DFT results

silanol-terminated SiO2 (α-cristobalite, (101) face) with 4.9 single ≡Si–OH sites per nm², O atom (in C6H19GaHfN3O2; bonded to H and Ga; accepting an H bond from O) of the adsorbed product of the step Ga-O-H* + Hf(NMe2)4 → Ga-O-Hf(NMe2)3* + HNMe2 (earlier: GaMe3 binds at O-H and loses Me as CH4, then H2O replaces the grafted group's Me with OH, releasing CH4 (twice)), coverage 0.61 per nm²
functional: HSE06 ΔSCF on r2SCAN+rVV10 geometries
remark: its lab check passed, but had no case like this; the product may have lower forms
core-level O 1s binding energy (from the vacuum level of the adsorbate-free surface, calibrated to one measured line): 537.92 eV
core-level O 1s binding-energy shift (relative to the substrate's own line): -0.03 eV

hydroxylated monoclinic HfO2(-111) surface (2.3 terminal OH/nm², 2.3 bridging OH/nm²), surface O atom (bonded to 2 H and Hf; donating an H bond to O; 0.1 Å above the adsorbate-free surface's top heavy atom) beside reacted MeSO3H (split into CH3O3S (on Hf) and H (on O)), coverage 0.76 per nm²
functional: PBEsol ΔSCF on r2SCAN+rVV10 geometries
remark: its lab check passed, but had no case like this; other products may be lower
core-level O 1s binding energy (from the vacuum level of the adsorbate-free surface, calibrated to one measured line): 538.52 eV
core-level O 1s binding-energy shift (relative to the substrate's own line): 3.17 eV

hydroxylated α-Al2O3(0001), with 15.3 bridging OH per nm², surface O atom (bonded to H and Al, and to Ta of the adsorbate; donating an H bond to O; 0.8 Å above the adsorbate-free surface's top heavy atom) beside intact adsorbed TaCl5, coverage 0.73 per nm²
functional: HSE06 ΔSCF on r2SCAN+rVV10 geometries
remark: its lab check passed, but had no case like this; a bond of the surface opens
core-level O 1s binding energy (from the vacuum level of the adsorbate-free surface, calibrated to one measured line): 535.80 eV
core-level O 1s binding-energy shift (relative to the substrate's own line): 1.65 eV

OH/H-terminated Si(100)-(2×1) (one of each per dimer, all OH on the same side of the dimer row), surface O atom (bonded to H and Si, and to Mo of the adsorbate; donating an H bond to O; level with the adsorbate-free surface's top heavy atom) beside intact adsorbed MoO2Cl2, coverage 0.85 per nm²
functional: HSE06 ΔSCF on r2SCAN+rVV10 geometries
remark: its lab check passed, but had no case like this; at best metastable, as a reacted form is lower
core-level O 1s binding energy (from the vacuum level of the adsorbate-free surface, calibrated to one measured line): 537.31 eV